Within r²SCAN, a Ga atom (neighbours O at 1.80, 1.82, 1.83 and 1.85 Å; nearest metal Ga at 3.00 Å; 4.55 Å from the defect) at an O vacancy holding one H (charge 0; as H on metal; the missing O was bonded to 3 Ga; nearest metals Ga at 1.6 Å, Ga at 1.8 Å, Ga at 2.3 Å, Ga at 3.3 Å and Ga at 3.7 Å) in amorphous Ga2O3 (remark: not checked against measurements; a learned potential made the glass; this method's Ga and In couplings were 30 to 70% too small in two measured radicals; the isotropic part lacks core polarization; this form is never the stable one in HSE06) is found to have a ⁶⁹Ga isotropic hyperfine coupling constant of 112 MHz, a principal ⁶⁹Ga hyperfine coupling constant of smallest magnitude of 108 MHz, a ⁶⁹Ga hyperfine principal value (intermediate in magnitude) of 108 MHz and a ⁶⁹Ga HFC tensor principal value of greatest magnitude of 119 MHz. Within HSE06 on r2SCAN geometries, a Ga atom (neighbours O at 1.87, 1.88, 1.90, 1.95 and 2.18 Å; nearest metal Ga at 2.91 Å; 6.79 Å from the defect) at an O vacancy (charge +1; the missing O was bonded to 4 Ga; nearest metals Ga at 1.8 Å, Ga at 2.0 Å, Ga at 2.2 Å, Ga at 2.4 Å and Ga at 3.0 Å) in Ga-Zn-O in the amorphous phase (Ga:Zn at. ratio 5:1) (remark: not checked against measurements; a learned potential made the glass; this method's Ga and In couplings were 30 to 70% too small in two measured radicals; the isotropic part lacks core polarization; this form is never the stable one in HSE06) is found to have a ⁶⁹Ga isotropic hyperfine coupling constant of 100 MHz, a principal ⁶⁹Ga hyperfine coupling constant of smallest magnitude of 97.0 MHz, a ⁶⁹Ga hyperfine principal value (intermediate in magnitude) of 97.0 MHz and a ⁶⁹Ga HFC tensor principal value of greatest magnitude of 106 MHz.